{"compound": "BiSb3SeTe5", "space_group": "Cm", "system": "2D sheet, 1 layer", "method": "r2SCAN+D3(BJ)", "heat of formation [eV atom⁻¹]": -0.1}
{"compound": "Tl2CaBr4", "space_group": "C2/m", "method": "DFT-PBEsol", "heat of formation [eV atom⁻¹]": -1.4}